Calculated properties

Ni substituting for Sc at the Σ3 (112)[1-10] symmetric tilt grain boundary of L1₂ Al3Sc, solute concentration per unit boundary area: 0.61 nm⁻² by r²SCAN (remark: not checked against measurements) → lowest segregation energy relative to the same kind of site in bulk Al3Sc (negative if bound) -1.12 eV